[r2SCAN+rVV10] Hg3HfSe2Cl6 [P21/c]: formation enthalpy = -1.28 eV/atom
[DFT (r2SCAN)] ClO₈Pr₃Si₂ [C2/c, #15]: avg. Bader vol. (Pr) = 17.0 Å³, avg. Bader vol. (Si) = 2.7 Å³, avg. Bader vol. (O) = 14.5 Å³, avg. Bader vol. (Cl) = 29.3 Å³
[DFT (r2SCAN)] Ir₃La₂MgSi₄ [P4̄m2, #115]: R(450 nm) = 38 %, R(550 nm) = 47 %, R(633 nm) = 51 %, R(650 nm) = 54 %
[r2SCAN+rVV10] C8H16N2O6Zn [P21/c]: bulk/shear modulus ratio = 1.69, longitudinal elastic wave velocity (v_l) = 4.49 km s⁻¹, shear wave velocity = 2.58 km s⁻¹, average speed of sound = 2.87 km s⁻¹, Debye temperature (Θ_D) = 430 K, minimum phonon thermal conductivity = 1.4 W m-1 K-1
[DFT (r2SCAN)] ordered Rb₀.₈₇₅Na₀.₁₂₅Ge [Pa3̄, #205]: avg. Bader vol. (Rb) = 33.0 Å³, avg. Bader vol. (Na) = 10.5 Å³, avg. Bader vol. (Ge) = 41.4 Å³
[r2SCAN+rVV10] Br₂GeTbY [P3m1, #156]: effective mass of conduction electrons within the a–b plane = 0.23 m_0, conduction-band effective mass along c = 1.1 m_0
[DFT (r2SCAN)] CoInLa [C2/m, #12]: La 5d orbital occupancy per atom = 2.3, band center ε_5d − E_F of occupied La states = -2.23 eV, La 4f orbital occupancy per atom = 0.3, band center ε_4f − E_F of occupied La states = -1.38 eV, Co 3d orbital occupancy per atom = 7.9, band center ε_3d − E_F of occupied Co states = -1.70 eV
[r2SCAN+rVV10] C₃H₅N₁₃O₂ [C2/c, #15]: EFG tensor eigenvalue V_zz for O = 26.1 ×10²¹ V/m², asymmetry parameter of the electric field gradient at O = 0.20, magnitude of e²qQ/h at the O site = 16.1 MHz, O NQR frequency ν_NQR (highest line) = 4.80 MHz
[r2SCAN+rVV10] C15H9ClO [P21]: C44 = 10.8 GPa, C55 = 4.8 GPa, C66 = 4.2 GPa, C15 = -0.3 GPa, C25 = 1.4 GPa, C35 = 4.0 GPa
[r2SCAN+rVV10] Br₂SeY₂ [R3̄m, #166]: position of the reflectivity dip = 560 nm, reflectivity at the bottom of the spectral dip = 32 %
[DFT (r2SCAN)] MgRh₄Sn₃ [I4/mmm, #139]: Rh 4d projected DOS at the Fermi level (states/eV per Rh atom) = 0.55, Sn 5s projected DOS at the Fermi level (states/eV per Sn atom) = 0.091, Sn 5p projected DOS at the Fermi level (states/eV per Sn atom) = 0.27
[r2SCAN with spin–orbit coupling] C8H10KNO6S [P-1]: spin splitting ΔE_VB = 0.00 meV, valence-band spin-splitting constant = 0.00 eV Å, spin-splitting energy ΔE (CB) = 0.00 meV, SOC-induced spin-splitting parameter α (conduction band) = 0.00 eV Å